Simulation summary

TaAl$_3$ [I4/mmm, No. 139], D022 structure, in shear on (001) along [110], other stresses relaxed
functional: r²SCAN
remark: past the first instability in r2SCAN
true stress in shear at 21% strain: 17.6 GPa
true stress in shear at 24.5% strain: 17.8 GPa
true stress in shear at 28% strain: 17.6 GPa
true stress in shear at 31.5% strain: 17.5 GPa
true stress in shear at 35% strain: 17.0 GPa

ZrN [Fm-3m, No. 225], in shear on (110) along [1-10], other stresses relaxed
functional: RPBE
true stress in shear at 1.4% strain: 2.62 GPa
true stress in shear at 3.5% strain: 6.58 GPa
true stress in shear at 7% strain: 13.0 GPa
true stress in shear at 10.5% strain: 18.3 GPa

Ge [Fd-3m, No. 227], periodically ordered alloy containing 1 S_Ge per 16 Ge lattice sites, neutral Ge15S cell of symmetry F-43m, in shear on (111) along [11-2], other stresses relaxed
functional: GGA-PBEsol
true stress in shear at 21% strain: 3.01 GPa
true stress in shear at 24.5% strain: 3.17 GPa
true stress in shear at 26.2% strain: 3.20 GPa
true stress in shear at 28% strain: 3.22 GPa

AlN [P63mc], ordered alloy with B on 1 of 4 Al sites, wurtzite structure, neutral Al3BN4 cell of symmetry Cm, B fills whole (0001) planes, in shear on (10-10) along [-12-10], other stresses relaxed
functional: r²SCAN
remark: the cell distorts with no load, and only one orientation of that was followed; B has broken a bond, so the cell is no longer wurtzite
true stress in shear at 21% strain: 12.3 GPa
true stress in shear at 22.8% strain: 12.1 GPa
true stress in shear at 24.5% strain: 11.5 GPa

NbSi2 [P6222], C40 structure, in shear on (0001) along [01-10], other stresses relaxed
functional: RPBE
true stress in shear at 19.2% strain: 20.2 GPa
true stress in shear at 20.1% strain: 20.3 GPa
true stress in shear at 21% strain: 20.2 GPa
true stress in shear at 24.5% strain: 17.1 GPa

TaC [Fm-3m, No. 225], in shear on (111) along [11-2], other stresses relaxed
functional: GGA-PBEsol
remark: past the first instability in r2SCAN
true stress in shear at 35% strain: 55.4 GPa
true stress in shear at 38.5% strain: 58.1 GPa
true stress in shear at 42% strain: 59.8 GPa
true stress in shear at 45.5% strain: 60.8 GPa
true stress in shear at 49% strain: 61.0 GPa
true stress in shear at 52.5% strain: 60.1 GPa

CuAl$_2$ [I4/mcm, No. 140], C16 structure, in shear on (110) along [001], other stresses relaxed
functional: RPBE
remark: past the first instability in r2SCAN
true stress in shear at 35% strain: 7.28 GPa
true stress in shear at 36.8% strain: 7.11 GPa
true stress in shear at 38.5% strain: 6.12 GPa

TaSi$_2$ [P6$_2$22, No. 180], C40 structure, in shear on (0001) along [-12-10], other stresses relaxed
functional: GGA-PBEsol
true stress in shear at 19.2% strain: 20.9 GPa
true stress in shear at 21% strain: 20.8 GPa
true stress in shear at 24.5% strain: 7.60 GPa

RuSi [Pm-3m], in shear on (110) along [1-10], other stresses relaxed
functional: r²SCAN
true stress in shear at 1.4% strain: 2.77 GPa
true stress in shear at 3.5% strain: 6.92 GPa
true stress in shear at 7% strain: 13.7 GPa
true stress in shear at 10.5% strain: 18.7 GPa

Ru [Fm-3m], under a constant hydrostatic pressure of 8 GPa, in shear on (111) along [11-2], other stresses relaxed, stress and strain counted from the hydrostatic state
functional: RPBE
true stress in shear at 1.4% strain: 2.06 GPa
true stress in shear at 3.5% strain: 5.06 GPa
true stress in shear at 7% strain: 10.2 GPa